With a fit to the RPA's screening (on r2SCAN's bands), we obtain for Tl2SnS3 (Pnma) a screening wave vector of 1.20 Å⁻¹.

Calculations on Sc2Co2In (P4/mbm) with DFT-r2SCAN yield a modulus of rigidity (G) of 44 GPa and a Young's modulus of 113 GPa.

Calculations on Li3BaHoO4 (C2/m) with DFT-r2SCAN (remark: 4f moments left out) yield a magnetization M of 0.00 Bohr magnetons per atom.

With DFT-r2SCAN, we obtain for La2PdIrO6 (Ima2) a magnetization M of 0.10 Bohr magnetons per atom.

With r2SCAN+rVV10, we obtain for Ga2WN4 (P21) a density of 7.90 g cm⁻³, a decomposition energy ΔEd (compound minus competing phases) of 106 meV/atom and a cohesive energy per atom of 5.33 eV per atom.

Calculations on Cr2Co4P3 (Pm) with DFT-r2SCAN yield a density of 7.13 g cm⁻³, a decomposition energy ΔEd (compound minus competing phases) of 23 meV/atom, a cohesive energy per atom of 4.51 eV per atom and a total DOS at the Fermi energy of 0.35 per eV per atom.

When AgInSe2 (chalcopyrite, I-42d) is measured, the band gap is 1.24 eV. With r2SCAN+rVV10, we obtain for AgInSe2 (AISe) (Pna21) a calculated direct band gap of 0.49 eV.

With DFT-r2SCAN, we obtain for alpha-MnTe (P63/mmc) a magnetization M of 0.00 Bohr magnetons per atom.